Simulation summary

Sn-site Er in chalcopyrite ZnSnP2 (site fraction 1/8) was studied in HSE06 (remark: doubtful), where its calculated widest gap in the density of states around EF equals 1.693 eV, its net spin magnetisation per cell equals 2.75 μB and its maximum site-projected spin moment equals 2.961 μB. In experiments on undoped ZnSnP2 (I-42d), the band gap is 1.66 eV (298 K, direct). Within PBEsol, Rb4SbAsSn2H2 (space group Pm) is found to have a V/N of 32.5 Å³ per atom. A (001)-oriented surface of CaNiGa2 (space group Cmcm) (film thickness 13.8 Å) was studied in HSE06, where its calculated E_gap equals 0.00 eV. Within r2SCAN, NiCoRuSi2 (space group Pmma) (remark: doubtful: the cell and its end members may not have kept one structure) is found to have a ΔH_mix relative to NiCo2Si2 (Pmma) and NiRu2Si2 (Pmma) of -33.94 meV atom⁻¹. NbMo3 (space group Immm) was studied in r²SCAN+SOC, where its V/N equals 16.2 Å³ per atom. I substituting for Cl (site 1 of 2) in Cs2NiBrCl5 (space group I4mm) (20% I) was studied in MN12-SX, where its calculated E_LUMO − E_HOMO equals 2.080 eV. Within r2SCAN, Sc4CuTe (space group P2_1/m) is found to have an a-axis lattice constant of 5.759 Å, a length of lattice vector b of 6.031 Å, a lattice parameter c of 8.058 Å and a conventional unit cell angle β of 109.9 deg. Within PET-OMat-S (machine-learned potential), Y substituting for Sr in Sr2ScPd7P3 (space group I-4m2) (1 in 4) is found to have a ΔE_sub of -0.75 eV. Within r²SCAN+SOC, Ag-site Au in SrAg2Al3 (space group P6/mmm) (site fraction 1/12) is found to have a near-Fermi-level density of states (DOS, window half-width ≈ 0.4 eV) of 0.262 states/eV per atom. Si-site Ga (site 5 of 5) in HfCo2NiSi5 (space group P3m1) (site fraction 1/20) was studied in SevenNet-0 (machine-learned potential), where its ΔE_sub equals 0.07 eV. BiSb7O14 (space group P1) was studied in r2SCAN, where its median of the optical transition energies equals 6.835 eV. A neutral vanadium-on-Pt antisite (site 1 of 2) in VWPt6 (space group P-6m2) (24-atom supercell) was studied in SG4, where its near-Fermi-level density of states (DOS, window half-width ≈ 0.4 eV) equals 0.885 states/eV per atom. Within HSE06, the (11-20) surface of BaSn2Te3 (space group P-3m1) (9.2 Å film) is found to have an ionization potential (IP) of 4.26 eV. Ti2WCo3Al2Ge (space group Pm) was studied in HSE06, where its near-Fermi-level density of states (DOS, window half-width ≈ 0.4 eV) equals 0.461 states/eV per atom. Within r2SCAN, Na2LiNb3Rh3In3 (space group Imm2) is found to have an isotropic shear modulus μ (Hill approximation) of 59.65 GPa, a Hill Young's modulus EH of 156.1 GPa, a ΔH_mix relative to LiNbRhIn (F-43m) and NaNbRhIn (F-43m) of 4.602 meV atom⁻¹, a Poisson's ratio (Hill) of 0.308, a polycrystalline longitudinal elastic wave velocity vl of 5.122 km/s and a transverse sound velocity vt of the polycrystalline aggregate of 2.696 km/s. Within PBEsol, the (10-11) surface of Mn3Ge2 (space group R-3m) (12.6 Å film) (remark: doubtful) is found to have a WF of 4.66 eV. Ba4Ca4Zn3Cd (space group Cm) was studied in PET-OMAD-S (machine-learned potential), where its transverse sound velocity vt of the polycrystalline aggregate equals 1.592 km/s and its ΘD (elastic) equals 157.4 K. Within rev-vdW-DF2, Na substituting for Ca in CaCuBN (space group P4/nmm) (1 in 8) is found to have a near-Fermi-level density of states (DOS, window half-width ≈ 0.4 eV) of 0.280 states/eV per atom. Within r2SCAN, Pd-site Re (site 1 of 2) in D022 TaPd3 (site fraction 1/27) is found to have a ΔE_sub of 1.50 eV. Pt2Ni12Si7 (space group P-6) was studied in SOGGA, where its near-Fermi-level density of states (DOS, window half-width ≈ 0.4 eV) equals 0.448 states/eV per atom. A sheet of Hf3PtS8 (space group P2/m) (2 layers) was studied in optB88-vdW, where its ionization potential (IP) equals 6.61 eV. A (100)-oriented surface of Fe2Ni5 (space group C2/c) (film thickness 10.9 Å) was studied in HSE12s, where its total magnetic moment per atom equals 1.60 μ_B/atom. Within r²SCAN+SOC, UBN (space group Cmcm) is found to have a near-Fermi-level density of states (DOS, window half-width ≈ 0.2 eV) of 1.503 states/eV per atom. Within r2SCAN, a neutral missing Nb atom in Nb2RhAl3 (space group P6_3/mmc) (36-atom supercell) is found to have a near-Fermi-level density of states (DOS, window half-width ≈ 0.4 eV) of 0.570 states/eV per atom. Within HSE12+SOC, a (11-20)-oriented surface of LaAg2Zn (space group R-3m) (film thickness 4.6 Å) (remark: doubtful: it includes the strain energy of another functional's geometry) is found to have a surface energy σ of 0.86 J m-2. Within HSE06, a neutral Ni-on-As antisite (site 2 of 3) in Ca2Pd3NiAs4 (space group P-4m2) (30-atom cell) is found to have a near-Fermi-level density of states (DOS, window half-width ≈ 0.4 eV) of 0.402 states/eV per atom. A neutral Au-on-Sn antisite in Ca3Au9Sn2 (space group C2/m) (28-atom supercell, elemental reference states) was studied in SG4 (remark: doubtful: it includes the strain energy of another functional's geometry), where its formation energy equals 0.62 eV. A neutral missing I atom in Ba2CN2BrI (space group Cm) (28-atom supercell) was studied in evGW0@r²SCAN, where its calculated widest gap in the density of states around EF equals 2.637 eV and its calculated E_LUMO − E_HOMO equals 1.984 eV. A sheet of MoO2Cl2 (space group Cc) (2L) was studied in TASK, where its ionization potential (IP) equals 8.60 eV. A neutral As vacancy (site 3 of 3) in InAl4P2As3 (space group Cm) (30-atom cell) was studied in r²SCAN+rVV10 (remark: doubtful: the run may have ended in a false, metastable or unconverged electronic or spin state), where its net spin magnetisation per cell equals 0.333 μB and its maximum site-projected spin moment equals 0.040 μB. Sr-site Mo in cubic perovskite SrSiO3 (site fraction 1/7) was studied in r2SCAN, where its net spin magnetisation per cell equals 4 μB and its maximum site-projected spin moment equals 3.207 μB. Cd-site Ga in cinnabar-phase CdTe (site fraction 1/12) was studied in HSE06, where its calculated widest gap in the density of states around EF equals 0.441 eV and its calculated E_LUMO − E_HOMO equals 0.000 eV. Experimentally, undoped CdTe (phase not stated) has a band gap of 1.44 eV (298 K, one of two phases listed, phase not identified).